Calculated properties

- bixbyite-structure In<sub>2</sub>O<sub>3</sub>(111) fluorinated to 3.4 F per nm², ligand transfer F* + AlCl(CH3)2 → Cl* + AlF(CH3)2, which hands Cl to a top In atom (originally bonded to 3 O and 3 F), 1.78 nm² slab cell: RPBE//r2SCAN+rVV10 (remark: not checked against measurements) energy of the most stable bound state found, relative to the separated reactants -1.38 eV, reaction energy from the most stable bound state found to the separated products 0.99 eV
- 4H-silicon carbide in P6<sub>3</sub>mc, no. 186, Si-on-C antisite defect paired with an interstitial O atom (Si<sub>C</sub>–O<sub>i</sub>), 4H polytype, charge -1, spin 1/2, on the hexagonal site of C, about Cs symmetry, nucleus: Si with 1 O at 1.82 Å and 4 Si at 2.15 to 2.24 Å, part of the defect and with the most spin: PBEsol on HSE06 geometries (remark: this charge is never the stable one; the isotropic part lacks core polarization) ²⁹Si isotropic hyperfine coupling constant -93.2 MHz, ²⁹Si anisotropic HFCC A<sub>aniso</sub> (A∥ = A<sub>iso</sub> + 2A_aniso) -15.7 MHz
- Nb(CH<sub>3</sub>)<sub>3</sub>Cl<sub>2</sub>(ads) → Nb(CH<sub>3</sub>)<sub>2</sub>Cl<sub>2</sub>(ads) + CH<sub>3</sub>(ads) on the Si-terminated (10-12) surface of NbSi<sub>2</sub> at a N(CH<sub>3</sub>)<sub>2</sub> precoverage of 3.3 nm⁻², slab cell with a surface area of 1.53 nm²: optB88-vdW//rev-vdW-DF2 (remark: the same calculation in rev-vdW-DF2 missed its lab check on clean surfaces' barriers; the layer rearranges into a higher form than its reference, and a lower one may exist; the search may have missed a lower arrangement of the layer) intrinsic activation energy of the surface step, from the adsorbed reactant 0.21 eV, transition-state energy relative to the gas-phase reactant -0.55 eV, TS energy shift, covered minus clean surface, gas-referenced 0.85 eV
- bare α-Al2O3(0001), band of the symmetric C-H stretch of CH3 bonded to Si (2 modes per cell) at the reacting site after the step SiMe3Cl → SiMe3* + Cl*, 1.4 nm² cell: r2SCAN+rVV10 (remark: such values missed their lab check in r2SCAN+rVV10; other bonds also changed, which the equation doesn't show; the product may have lower forms) intensity-weighted band centre (harmonic) 3012 cm⁻¹, 0→1 transition wavenumber (Morse oscillator estimate) 2883 cm⁻¹, harmonic freq. (deuterated, H → D) 2165 cm⁻¹
- vacuum-separated HfO<sub>2</sub> (111) slab containing 6 cation planes and constructed from the non-centrosymmetric orthorhombic structure (space group Pca2_1), polar axis c, with 1 × (OH⁻ added on the positive face and H⁺ added on the negative face), doped with 1 Si for Hf per 45 Å² cell, dopants in the outermost cation layer at the polarization's negative face: r2SCAN+rVV10 (remark: this method missed its lab check; includes a lasting rearrangement of the host) energy change on moving Si from the middle of the film to this site (negative if favorable) -1.348 eV per Si
- a single Si adatom on Ta(100): PBEsol (remark: the same calculation in r2SCAN+rVV10 missed its lab check on barriers) hopping barrier along the easiest diffusion direction 2.349 eV, activation barrier for atomic exchange between the adatom and the surface layer 2.416 eV
- α-cristobalite SiO2(101) with 4.9 single silanols per nm², reaction O-H* + BH3 → O-BH2* + H2 (first ligand exchange), 1.63 nm² cell: HSE06-D3(BJ)//r2SCAN+rVV10 with a ωB97M-V cluster correction (remark: not checked against measurements) ΔE<sub>ads</sub> of the pre-reaction complex (negative when bound) -0.86 eV, reaction energy with reactants and products at infinite separation -1.32 eV, E(adsorbed products before desorption) − E(separated reactants) -1.40 eV, desorption energy of the gas-phase product 0.09 eV
- amorphous In-Ga-Zn oxide (In:Ga:Zn = 1:3:2), O atom (bonded to 1 In, 1 Ga and 1 Zn; 3.33 Å from the defect) at an O vacancy (charge 0; the missing O was bonded to 1 In and 2 Ga; nearest metals Ga at 1.8 Å, In at 1.8 Å, Ga at 2.8 Å, Ga at 3.3 Å and Zn at 3.3 Å): r2SCAN (remark: such values missed their lab check; a learned potential made the glass) ¹⁷O NMR quadrupolar coupling parameter C_Q 5.28 MHz, quadrupole asymmetry parameter η 0.50
- (111) face of bare platinum, ordered monolayer of the carboxylic acid C19H38O2 (R-COOH → RCOO* + ½ H2, R = octadecyl), coverage 5 molecules nm⁻², 1 per surface cell: optB88-vdW on rev-vdW-DF2 geometries (remark: not checked against measurements; noisy by about 0.05 eV) work function of the bare surface 5.99 eV
- wurtzite aluminum nitride, Y dopant on an Al site paired with the Al vacancy (Y<sub>Al</sub>–V<sub>Al</sub>), charge -3, atom: N with 3 Al at 1.77 to 2.13 Å and 1 Y at 2.08 Å, 2.1 Å from the defect: HSE06 ΔSCF on r2SCAN geometries (remark: such values missed their lab check) N 1s XPS chemical shift relative to the defect-free host -2.99 eV
- amorphous oxide with a metal composition of In:Ga:Zn = 1:4:1, Ga atom (neighbours O at 1.82, 1.86 and 1.95 Å; nearest metal Zn at 2.62 Å; 3.17 Å from the defect) with the most spin in its sphere at an O vacancy holding one H (charge 0; as H on metal; the missing O was bonded to 1 In, 1 Ga and 1 Zn; nearest metals Zn at 2.3 Å, Ga at 2.4 Å, In at 2.6 Å, Ga at 2.9 Å and Zn at 3.1 Å): LAK on r2SCAN geometries (remark: not checked against measurements; a learned potential made the glass; the isotropic part lacks core polarization; this form is never the stable one in HSE06) a<sub>iso</sub> for ⁶⁹Ga 2422 MHz, ⁶⁹Ga hyperfine tensor principal component with the smallest absolute value 2350 MHz, intermediate-magnitude principal value of the ⁶⁹Ga hyperfine tensor 2357 MHz, largest-magnitude principal value of the ⁶⁹Ga hyperfine tensor 2559 MHz
- amorphous form of Ga<sub>2</sub>O<sub>3</sub>, O atom (neighbours Ga at 1.79 Å (which has 4 O), Ga at 1.88 Å (5 O), Ga at 1.99 Å (5 O); 1.44 Å from the defect) at an O vacancy (charge +2; the missing O was bonded to 3 Ga; nearest metals Ga at 1.6 Å, Ga at 2.1 Å, Ga at 2.2 Å, Ga at 3.1 Å and Ga at 3.3 Å): r2SCAN with a full core hole (remark: such values missed their lab check; a learned potential made the glass; includes a lasting rearrangement of the glass) O K-edge XANES onset shift (same atom, with defect minus without) 0.72 eV, O K-edge absorption centroid shift relative to the same atom without the defect -0.32 eV
- N<sub>2</sub>H<sub>4</sub>* → NH<sub>2</sub>NH* + H* step on ruthenium(0001) carrying 1.3 preadsorbed 1,3-cyclohexadiene (chd) molecules per nm², 1.59 nm² cell, chd: 1,3-cyclohexadiene: rev-vdW-DF2 (remark: this method missed its lab check on clean surfaces' barriers; the search may have missed a lower arrangement of the layer; the clean surface's cell may differ in width) TS energy shift, covered minus clean surface, gas-referenced 0.28 eV
- a 5-atom Cu cluster on Si(100)-(2×1), with one OH and one H on each dimer, and every OH on the same side of the row: r2SCAN+rVV10 (remark: this method missed its lab check; reactions weren't searched for, so a lower one may exist) energy difference E(surface bonds broken) − E(lowest intact form) -1.39 eV
- one Ag adatom on monolayer MoS<sub>2</sub> stretched biaxially by 1.5%: PBEsol (remark: the same calculation in r2SCAN+rVV10 missed its lab check on metal adatoms) energy of adsorption from the free atom (negative for stable adsorption) -0.844 eV
- diffusion of the pair of substitutional Cu and a vacancy on Ni sites along the Σ9 (221)[1-10] symmetric tilt grain boundary in CsCl-type NiAl: PBEsol (remark: not checked against measurements) point-defect segregation energy from bulk NiAl (negative if exothermic) -0.56 eV
- diamond-cubic germanium, interstitial C atom (C<sub>i</sub>), at the measured lattice, charge +1, spin 1/2, about C2v symmetry, nucleus: Ge with 4 Ge at 2.39 to 2.45 Å, 3.53 Å from the atom with the most spin, mean of 2 alike: r2SCAN on HSE06 geometries atomic spin population (Voronoi partitioning) 0.040 electrons
- amorphous In-Zn mixed oxide with a molar In-to-Zn ratio of 1:3, O atom (bonded to 1 In and 3 Zn; to 1 In and 4 Zn without the defect; 3.19 Å from the defect) at an O vacancy holding two H (charge 0; as two H on metals; the missing O was bonded to 1 In and 3 Zn; nearest metals In at 2.0 Å, Zn at 2.1 Å, Zn at 2.1 Å, Zn at 2.3 Å and In at 3.3 Å): LAK on r2SCAN geometries (remark: such values missed their lab check; a learned potential made the glass) ¹⁷O NMR quadrupolar coupling parameter C_Q 2.71 MHz
- amorphous Ga-Zn oxide (Ga:Zn = 1:2), Zn atom (bonded to 4 O; 2.56 Å from the defect) at an O vacancy (charge +2; the missing O was bonded to 1 Ga and 2 Zn; nearest metals Zn at 1.9 Å, Ga at 2.2 Å, Zn at 2.6 Å, Ga at 3.2 Å and Ga at 3.9 Å): LAK on r2SCAN geometries (remark: such values missed their lab check; a learned potential made the glass; includes a lasting rearrangement of the glass) C_Q (e²qQ/h) of ⁶⁷Zn -29.0 MHz
- surface reaction SiCl<sub>3</sub>_ads → SiCl<sub>2</sub>_ads + Cl_ads on Ti<sub>5</sub>Si<sub>3</sub>(0001), Si/Ti termination: r2SCAN+rVV10//rev-vdW-DF2 (remark: not checked against measurements; run without spin, with rev-vdW-DF2's change with spin added; the program warned about an electronic state) reaction energy E<sub>rxn</sub>, non-interacting separate adsorbates -1.47 eV
- MoP in P-6m2, La on Mo's site, rich limits set by the pure elements or spontaneous vacancies, ignoring other compounds: PBEsol on r2SCAN geometries (remark: not checked against measurements) solution energy of La under Mo-rich conditions, relative to bulk La 2.86 eV, solution energy of La under P-rich conditions, relative to bulk La 1.34 eV
- monoclinic hafnium oxide in P2<sub>1</sub>/c, no. 14, interstitial W atom (W<sub>i</sub>), net magnetization 0 μB (q = +2), 1 μB (q = +1): HISS (remark: this method missed its lab check) (+2/+1) double donor level above the valence band 4.51 eV, (+2/+1) double donor level below the conduction band 2.06 eV
- GaN(10-10), with one NH2 on each top Ga and one H on each top N, after replacing 4.1 NH2 per nm² by F, 0.99 nm² cell: r2SCAN+rVV10 (remark: from a provisional projection) ICOHP_avg,before of retained Ga–N back bonds for surface Ga that ends up bonded to 1 added F -5.46 eV, final-state average ICOHP of the unbroken back bonds to N of surface Ga atoms having 1 added F neighbors -5.67 eV
- H/Ge(001)-(2×1), reaction SiH3CH3(g) + H* → SiH2CH3* + H2(g) (exchange with a surface group; the two bonds swap partners) at a surface Sn atom next to Ge, in-plane supercell area 2.56 nm²: transition-state theory on HSE06-D3(BJ)//r2SCAN+rVV10 (remark: not checked against measurements; a lower path may exist) log10 of the number of barrier crossings per second per free site from the gas at 1 Torr, 300 °C -13.4, log10 of the number of barrier crossings per second per free site from the gas at 1 Torr, 400 °C -11.0, log10 of the number of barrier crossings per second per free site from the gas at 1 Torr, 500 °C -9.2, lg(k/s⁻¹), adsorbed state → TS, at 300 °C -6.1, lg(k/s⁻¹), adsorbed state → TS, at 400 °C -3.3, lg(k/s⁻¹), adsorbed state → TS, at 500 °C -1.3
- cubic Y2O3 in Ia-3, vacancy of Y next to interstitial H, charge -1, spin 1/2, on the Y site with 6 O at a mean 2.28 Å, about C1 symmetry, nucleus: O with 3 Y at 2.29 to 2.39 Å, with the most spin: r2SCAN on HSE06 geometries (remark: this charge is never the stable one; in a test radical the isotropic part was over 25% off the all-electron value) isotropic hyperfine parameter a for ¹⁷O -87.2 MHz, uniaxial hyperfine constant b of the oxygen-17 nucleus (A∥ = a + 2b) -115 MHz
- single O<sub>2</sub> molecule in an interstitial position in amorphous 1:5 In-Ga oxide: r2SCAN (remark: a learned potential made the glass; not checked against measurements; only 4 of 8 sites gave a value; it may sooner change its charge at most sites; a lower hop is often missed; one hop doesn't show how mobile it is; the sites that gave a value needn't be typical) SD of the minimum one-step O<sub>2</sub> hopping barrier across sites bordering voids (charge state 0) 0.70 eV
- reaction 2 Ru(Me-amd)2(CO)2(g) + 3 SiH2I2(g) → Ru2Si3(s) + 4 CH3NCCH2(g) + 4 HCN(g) + 4 CO(g) + 9 H2(g) + 3 I2(g), Me-amd: N,N'-dimethylacetamidinate: r2SCAN+rVV10//rev-vdW-DF2 (remark: this method missed its lab check, putting depositions too far uphill) thermodynamic driving force as ΔG of reaction at 400 °C, each gas at 1 bar 0.38 eV
- platinum adatom on Si-terminated PtSi(011) (lattice axes b < a < c) bearing 5.1 preadsorbed Cl atoms per square nanometre, slab cell with a surface area of 1.58 nm²: r2SCAN+rVV10//rev-vdW-DF2 (remark: the same calculation in rev-vdW-DF2 missed its lab check on clean surfaces; the surface itself rearranges) E<sub>form</sub> relative to bulk Pt 1.02 eV, shift in adsorption energy vs. the clean surface (positive if weaker) 0.51 eV
- cleavage of the Ti–O bond by HF in water for the Ti(OH)<sub>2</sub>F-OTi(OH)<sub>3</sub> cluster model of TiO<sub>2</sub>, 1 M etchant, 3 more waters treated explicitly, bond from the metal to the incoming group forms first: ωB97M-V/C-PCM//B3LYP-D4 (remark: this method missed its lab check; includes the metal's uptake of water; the metal may hold too few waters; forms with a further bridge, which can be much lower, were left out) reactant-complex free energy at 25 °C, referenced to the free reactants -14.3 kJ/mol, Gibbs free energy of the first transition state (Ti-F bond formation) relative to the separated reactants at 25 °C -8.6 kJ/mol, ΔG(separated reactants → intermediate) at 25 °C, with the bond still intact and a new ligand other than water on the metal -65.4 kJ/mol, ΔG of TS2 vs. separated reactants (Ti–O cleavage, 25 °C) -2.4 kJ/mol, relative free energy of the product complex (PC) at 25 °C, with the sum of the isolated reactants set to zero -35.9 kJ/mol
- bare Au(111), ordered monolayer of the phosphonic acid C6H2F5O3P (R-PO(OH)2 → RPO3H* + ½ H2, R = pentafluorophenyl): BEEF-vdW on rev-vdW-DF2 geometries (remark: not checked against measurements; without the herringbone reconstruction; a small difference, which magnifies errors) grafting energy per additional molecule between grafting densities of 2.75 and 3.43 nm⁻² (negative = favourable) -0.7 eV, grafting energy per additional molecule between grafting densities of 3.43 and 3.92 nm⁻² (negative = favourable) -0.5 eV
- diffusion of the Ti self-interstitial along the Σ5 (210)[001] symmetric tilt grain boundary in rock-salt TiN: PBEsol (remark: not checked against measurements) migration barrier along [001] 0.39 eV, migration barrier along [1-20] 3.08 eV, lowest-direction migration energy relative to bulk 0.30 eV, migration barrier in the easiest direction minus the bulk's, plus the segregation energy -8.20 eV
- Sb atom on the Si site of a Si dangling bond backed by three N, near the interface of Si<sub>3</sub>N<sub>4</sub> on the polar faces of Al<sub>0.25</sub>Ga<sub>0.75</sub>N, 5.1 Å into amorphous Si<sub>3</sub>N<sub>4</sub> from interface 2 (N face, (000-1), of Al<sub>0.25</sub>Ga<sub>0.75</sub>N): HSE06 (remark: one site in one model) spin-only total magnetic moment of the supercell, charge state +1 1 μB, shortest bond distance from the Sb atom, to a neighbouring N, charge state +1 2.011 Å, IAO partial charge on Sb (charge state +1) 1.25 e, Hirshfeld spin on the main spin-bearing atom, N, q = +1 0.57 μB